Computed values

Compound & System & Theory & Remark & In 3d BE shift vs. mean In BE of the defect-free film [eV] \\
\hline
low-density amorphous InGaZnO$_{4}$ (4.75 g/cm³) & In atom (neighbours O at 2.05, 2.10, 2.26 and 2.40 Å; H at 1.76 Å; nearest metal Zn at 3.13 Å; 1.76 Å from the defect) at interstitial H (charge -1; as H on metal; nearest metals In at 1.8 Å, Ga at 2.7 Å, Zn at 2.8 Å, Ga at 3.1 Å and In at 3.3 Å) & HSE06 ΔSCF on r²SCAN geometries & not checked against measurements; a learned potential made the glass; usually not the lowest form at this charge; without the cell's charged background, about 0.2 eV higher per unit of positive charge & 0.14 \\